When Mn2IrPt (space group P4/mmm) is calculated with PBE, the formation energy is -0.34 eV per atom.